formula  case  method  remark  result
methylated a-SiO2 (SiOCH model) with 2.8 Si-CH3 and 1.4 OH per nm²  reaction O-H* + HfCp(NMe2)3 → O-Hf(C5H5)(NMe2)2* + HNMe2 (HfCp(NMe2)3 = (cyclopentadienyl)tris(dimethylamido)hafnium), in-plane cell area 1.45 nm², pressure of the gas 10 Pa  transition-state theory on ωB97M-V//r2SCAN+rVV10  r2SCAN+rVV10 missed its lab check on sticking probabilities; one patch of a glass that a learned potential made; the slab may have a lower form  Arrhenius activation energy E_a with the adsorbed state as initial state, T = 250 °C 0.14 eV; log k (base 10, k in s⁻¹) for the surface reaction from the adsorbed state at 250 °C 11.2; log10 of the back-reaction rate constant in s⁻¹ at 250 °C 1.2; log10 of the reactive sticking probability at 250 °C -0.1
amorphous Al2O3 with 7.2 OH/nm²  reaction [C5H7O2]* + Mo(CO)6 → [C5H7O2]Mo(CO)5* + CO at a full inhibitor layer of acetylacetone (enol) (bound by Hacac + OH* → C5H7O2* + H2O; 3.6 per nm²), less one molecule per cell,, in-plane cell area 1.11 nm², pressure of the gas 10 Pa  transition-state theory on optB88-vdW//r2SCAN+rVV10  not checked against measurements; one patch of a glass that a learned potential made; the slab has a lower form; with estimated vibrations  Arrhenius activation energy E_a with the adsorbed state as initial state, T = 250 °C 1.25 eV; log k (base 10, k in s⁻¹) for the surface reaction from the adsorbed state at 250 °C 1.3; log10 of the back-reaction rate constant in s⁻¹ at 250 °C 8.0; log10 of the reactive sticking probability at 250 °C -10.0
amorphous HfO2 with 6.7 OH/nm²  reaction [C5H9O2]* + Hf(NMe2)4 → NMe2* + [C5H9O2]Hf(NMe2)3* (Hf(NMe2)4 = tetrakis(dimethylamido)hafnium) at a full inhibitor layer of pivalic acid (bound by tBuCOOH + OH* → C5H9O2* + H2O; 3.3 per nm²), in-plane cell area 1.19 nm², pressure of the gas 10 Pa  transition-state theory on rev-vdW-DF2//r2SCAN+rVV10  not checked against measurements; a higher saddle may lie on the way; an unconfirmed saddle; one patch of a glass that a learned potential made; with estimated vibrations  Arrhenius activation energy E_a with the adsorbed state as initial state, T = 250 °C 2.21 eV; log k (base 10, k in s⁻¹) for the surface reaction from the adsorbed state at 250 °C -13.8; log10 of the one-way (forward) rate per site in s⁻¹ at 250 °C, with no reverse reaction -24.7
amorphous Si3N4 with 4.3 NH2 and 4.3 NH per nm²  reaction N-H* + Hf(NMe2)4 → N-Hf(NMe2)3* + HNMe2 (Hf(NMe2)4 = tetrakis(dimethylamido)hafnium) at a full inhibitor layer of butanoic acid (bound by nPrCOOH + NH2* → C4H7O2* + NH3; 4.3 per nm²), less one molecule per cell,, 1.16 nm² cell, gas at 10 Pa  transition-state theory on rev-vdW-DF2//r2SCAN+rVV10  not checked against measurements; an unconfirmed saddle; its edge-sharing tetrahedra may be unusually reactive; one patch of a glass that a learned potential made; the slab has a lower form; with estimated vibrations  Arrhenius activation energy E_a with the adsorbed state as initial state, T = 250 °C 2.15 eV; log k (base 10, k in s⁻¹) for the surface reaction from the adsorbed state at 250 °C -12.1; log10 of the reactive sticking probability at 250 °C -26.0
bare copper(111)  reaction Ru(EtCp)2 → C14H17Ru* + H* (by C-H scission; Ru(EtCp)2 = bis(ethylcyclopentadienyl)ruthenium) at a full inhibitor layer of diethyl sulfide (bound by Et2S → C4H9S* + ½ H2; 2.7 per nm²), in-plane cell area 1.48 nm², pressure of the gas 10 Pa  transition-state theory on rev-vdW-DF2//r2SCAN+rVV10  not checked against measurements; an unconfirmed saddle; the inhibitors move aside, over an unknown barrier; with estimated vibrations  Arrhenius activation energy E_a with the adsorbed state as initial state, T = 250 °C 1.61 eV; log k (base 10, k in s⁻¹) for the surface reaction from the adsorbed state at 250 °C -1.7; log10 of the back-reaction rate constant in s⁻¹ at 250 °C 8.7; log10 of the reactive sticking probability at 250 °C -15.3
bare TiN(100)  reaction [C5H7O2]* + Ru(PhEt)(Et-chd) → [C5H7O2]Ru(PhEt)* + Et-chd (Ru(PhEt)(Et-chd) = (1-ethyl-1,4-cyclohexadiene)(ethylbenzene)ruthenium) at a full inhibitor layer of acetylacetone (enol) (bound by Hacac → C5H7O2* + ½ H2; 3.4 per nm²), less one molecule per cell,, 1.78 nm² cell, gas at 10 Pa  transition-state theory on r2SCAN+rVV10  not checked against measurements; a higher saddle may lie on the way; from a constrained structure, not a true saddle; its electronic state is in doubt; with estimated vibrations  Arrhenius activation energy E_a with the adsorbed state as initial state, T = 250 °C 2.26 eV; lg(A/s⁻¹) for the forward reaction of the adsorbed reactant, T = 250 °C 13.9; log k (base 10, k in s⁻¹) for the surface reaction from the adsorbed state at 250 °C -7.9
bare ruthenium(0001)  reaction HfCp(NMe2)3 → C11H22HfN3* + H* (by C-H scission; HfCp(NMe2)3 = (cyclopentadienyl)tris(dimethylamido)hafnium) at a full inhibitor layer of trimethylamine (bound by NMe3 → C3H8N* + ½ H2; 3.2 per nm²), in-plane cell area 1.57 nm², pressure of the gas 10 Pa  transition-state theory on rev-vdW-DF2//r2SCAN+rVV10  not checked against measurements; an unconfirmed saddle; the inhibitors move aside, over an unknown barrier; with estimated vibrations  Arrhenius activation energy E_a with the adsorbed state as initial state, T = 250 °C 1.31 eV; log k (base 10, k in s⁻¹) for the surface reaction from the adsorbed state at 250 °C -4.3; log10 of the back-reaction rate constant in s⁻¹ at 250 °C 8.8; log10 of the reactive sticking probability at 250 °C -17.6
Mo(110), with half a layer of O in threefold hollows (2×1)  reaction Ru(dmbd)(CO)3 → C9H9O3Ru* + H* (by C-H scission, on the surface's metal atoms; Ru(dmbd)(CO)3 = tricarbonyl(2,3-dimethylbutadiene)ruthenium), 1.12 nm² cell, gas at 10 Pa  transition-state theory on optB88-vdW//r2SCAN+rVV10  r2SCAN+rVV10 missed its lab check on sticking probabilities; includes a rearrangement of the surface; with estimated vibrations  Arrhenius activation energy E_a with the adsorbed state as initial state, T = 250 °C 1.79 eV; log k (base 10, k in s⁻¹) for the surface reaction from the adsorbed state at 250 °C -4.0
bare tungsten(110)  reaction [C2H3O2]* + Mo(CO)6 → [C2H3O2]Mo(CO)5* + CO at a full inhibitor layer of acetic acid (bound by AcOH → C2H3O2* + ½ H2; 7.4 per nm²), less one molecule per cell,, in-plane cell area 1.48 nm², pressure of the gas 10 Pa  transition-state theory on rev-vdW-DF2//r2SCAN+rVV10  not checked against measurements; a lower path may exist; with estimated vibrations  Arrhenius activation energy E_a with the adsorbed state as initial state, T = 250 °C 2.01 eV; log k (base 10, k in s⁻¹) for the surface reaction from the adsorbed state at 250 °C -9.3; log10 of the back-reaction rate constant in s⁻¹ at 250 °C 3.9; log10 of the reactive sticking probability at 250 °C -23.9